Simulation summary

r²SCAN+rVV10 predicts that the etch step (*Si)(*SiH)SiBr2 + Br2(g) → (*SiH)SiBr3 + *SiBr (Br2 breaking the Si-Si back bond; once the site has reacted with 1 HBr) on hydrogen-terminated silicon (110) with one Si-H bond per top-layer atom (1.25 nm² cell) (remark: the group breaks off before the etchant binds) has a Si-Br bond length at the saddle point, shorter of two new bonds of 5.38 Å, a transition-state Si-Br distance, longer of the two bonds made of 5.85 Å, a scissile Br–Br bond length in the transition-state geometry of 2.33 Å and a scissile Si–Si bond length in the transition-state geometry of 4.29 Å.